Simulation summary

Crystal	Symmetry	Case	Functional	Result
rhombohedral Ba1 Bi2 Hf1 O6	R3	-	DD-RSH-CAM	threshold energy for strong absorption (10 per micrometer) 4.820 eV; R at 589 nm 14.45 %; index of refraction at 589 nm 2.226; k (589 nm) 0.000; index of refraction at 193 nm 2.804; k (193 nm) 1.052
Ge2Bi2S5	P-3m1	+2.4% biaxial strain in the (0001) plane	rev-vdW-DF2	threshold energy for strong absorption (10 per micrometer) 1.414 eV; R at 589 nm 54.76 %; index of refraction at 589 nm 5.903; k (589 nm) 2.132; index of refraction at 193 nm 0.819; k (193 nm) 1.446
tetragonal Bi2 Ca5 O2	P4/mmm	(001) in-plane biaxial strain of +3.6%	MS2	threshold energy for strong absorption (10 per micrometer) 1.563 eV; R at 589 nm 32.42 %; index of refraction at 589 nm 3.217; k (589 nm) 1.121; index of refraction at 193 nm 0.964; k (193 nm) 1.652
monoclinic S1 Se1 Si1	P2<sub>1</sub>/c	uniaxial strain ∥ [001]: -1%	HSE06+D3	threshold energy for strong absorption (10 per micrometer) 4.402 eV; R at 589 nm 14.84 %; index of refraction at 589 nm 2.253; k (589 nm) 0.000; index of refraction at 193 nm 2.916; k (193 nm) 1.099
UO3	P6/mmm	-	DFT-HSE06	threshold energy for strong absorption (10 per micrometer) 3.010 eV; R at 589 nm 25.05 %; index of refraction at 589 nm 3.004; k (589 nm) 0.004; index of refraction at 193 nm 2.071; k (193 nm) 1.051
monoclinic S3 Sb4 Se2	C2/c	-	r2SCAN-L	threshold energy for strong absorption (10 per micrometer) 1.570 eV; R at 589 nm 40.04 %; index of refraction at 589 nm 3.912; index of refraction at 193 nm 1.344; k (193 nm) 1.683
HIrS2	Pmn21	-	evGW0@r2SCAN	threshold energy for strong absorption (10 per micrometer) 2.104 eV; index of refraction at 193 nm 1.959; k (193 nm) 1.320
orthorhombic strontium hafnium selenide (SrHfSe<sub>3</sub>)	Amm2	lattice parameters set to BaHfSe<sub>3</sub> values	DFT-PBEsol	threshold energy for strong absorption (10 per micrometer) 1.309 eV; R at 589 nm 38.33 %; index of refraction at 589 nm 3.657; k (589 nm) 1.426; index of refraction at 193 nm 2.047; k (193 nm) 2.096